When tetragonal-phase ZrO2 with space group P42/nmc (ε_xx = ε_yy = -3% referred to the polar phase's (011) plane, this phase's own lowest-energy orientation) is calculated with r2SCAN+rVV10, the average Born effective charge of Zr is 5.40 e and the average Born effective charge of O is -2.70 e. We ran r2SCAN+rVV10 on tetragonal (P42/nmc) ZrO2 with N on 3.12% of the anion sites and compensating vacancies on 1.56% of the O sites (clamped to the polar phase's (001) plane at +2% biaxial strain, in its own lowest orientation, Zr32O61N2 cell) (remark: the tetragonal cell is distorted, and is tetragonal only on average) and found that its average Born effective charge of Zr is 5.20 e, its average Born effective charge of O is -2.62 e and its average Born effective charge of N is -3.20 e. We ran r2SCAN+rVV10 on polar orthorhombic (Pca21) ZrO2 with uncompensated vacancies on 1.56% of the O sites ((111) film at 0% biaxial strain, Zr32O63 cell) and found that its average Born effective charge of Zr is 5.34 e and its average Born effective charge of O is -2.71 e.